Calculations on a substitutional Ru impurity at the N site (Ru_N) in trigonal V2N (#162) (lowest-energy inequivalent site) with r²SCAN yield a QTAIM atomic charge q(Ru) of -1.57 e, a Ru site moment, m(Ru) of 0.0 μ_B, a relaxation volume of 13.8 Å3 and a shortest Ru-V interatomic distance of 2.16 Å.

Calculations on a surface Ru atom (bonded to 2 H and 9 Ru; level with the adsorbate-free surface's top heavy atom; one of 3 alike) beside reacted atomic F (turned into HF (with H from the slab, with no bond to the surface)) on Ru(0001), with a full layer of H in fcc hollows (coverage 0.99 per nm²) with r2SCAN on r2SCAN+rVV10 geometries (remark: other products may be lower) yield a ground-state QTAIM charge of Ru of 0.10 e and a Q_Bader of Ru (final state, incl. core-hole charge) of -0.20 e.

With r2SCAN+rVV10, we obtain for single Ru atom on Se-deficient freestanding monolayer 1T-PtSe2, one Se atom removed from the top surface (as adsorbed, bottom-side approach) a Bader effective charge of Ru, positive for electron loss of 0.42 e and a nearest-neighbor Ru–Se distance of 2.50 Å.

With r2SCAN on r2SCAN+rVV10 geometries, we obtain for a surface Ru atom (bonded to 6 Al and 4 Ru, and to Br of the adsorbate; 0.1 Å above the adsorbate-free surface's top heavy atom) beside intact adsorbed HBr on bare RuAl(110) (coverage 1.00 per nm²) (remark: at best metastable, as a reacted form is lower) a ground-state QTAIM charge of Ru of -1.64 e and a Q_Bader of Ru (final state, incl. core-hole charge) of -1.48 e.

Calculations on Ru migration by the interstitial mechanism in MoP (P-6m2) with r²SCAN yield a Bader charge on Ru in the most stable configuration of -0.72 e, a local magnetic moment on Ru in the most stable configuration of 0.0 μ_B, a defect relaxation volume in the ground state of 21.1 Å3, a closest Ru-P contact in the lowest-energy structure of 2.13 Å and a closest Ru-Mo contact in the lowest-energy structure of 2.61 Å.

Calculations on an Ru atom inserted into amorphous WN (initially placed in the largest voids and relaxed, averaged over sites) with r²SCAN (remark: a learned potential made the glass) yield a Bader partial charge of ruthenium at rest, not at the saddle point of 0.27 e, a Bader volume of Ru at its equilibrium site of 14.7 Å3, a magnetic moment of Ru at rest (not at a saddle point) of 0.0 μ_B and a separation of the ruthenium atom from its closest neighbor in the relaxed state of 2.03 Å.

Calculations on a Ru atom (bonded to 4 O, and to Si of the surface) of intact adsorbed RuO4 on bare C54-TiSi2(001) (coverage 0.64 per nm²) with r2SCAN on r2SCAN+rVV10 geometries (remark: the thin slab distorts; the surface is metastable, as it has a lower form; partly dissociated, with a bond stretched by over 18%; at best metastable, as a reacted form is lower; a bond of the surface opens) yield a ground-state QTAIM charge of Ru of 0.56 e, a Q_Bader of Ru (final state, incl. core-hole charge) of 0.35 e and an adsorbate Bader electron gain in the core-hole state (overstates charge transfer) of 1.00.

Calculations on one Ru atom on free-standing monolayer 1T-PtS2 with one S vacancy in the upper face (where it lands from below) with r2SCAN+rVV10 yield a Bader effective charge of Ru, positive for electron loss of 0.59 e, a Ru magnetic moment (Hirshfeld) of 1.57 μ_B, a net spin moment of 2 μ_B, a nearest-neighbor Ru–S distance of 2.21 Å and a nearest-neighbor Ru–Pt distance of 2.65 Å.

Calculations on one Ru atom on free-standing single-layer trigonal-prismatic (1H) MoS2 with one top-face S vacancy, at 2% biaxial tensile strain (as adsorbed, bottom-side approach) with r2SCAN+rVV10 yield a Bader effective charge of Ru, positive for electron loss of 0.45 e, a Ru magnetic moment (Hirshfeld) of 1.43 μ_B, a net spin moment of 2 μ_B, a nearest-neighbor Ru–S distance of 2.26 Å and a nearest-neighbor Ru–Mo distance of 2.64 Å.